Simulation summary

PBEsol with the coupling to phonons gives the titanium vanadium lead carbide TiVPbC (P-3m1, trigonal) a Sommerfeld coefficient γ of 7.08 mJ/(mol K²).